Simulation summary

With DFT-PBEsol, we obtain for bulk diffusion of S in fcc Au (remark: the same calculation in r2SCAN missed its lab check) an energy of the substitutional S above the most stable state of S there of 0.00 eV, an energy of the pair of substitutional S and a vacancy on Au sites above the most stable state of S there of 0.22 eV and an energy of the S interstitial or interstitialcy above the most stable state of S there of 1.47 eV.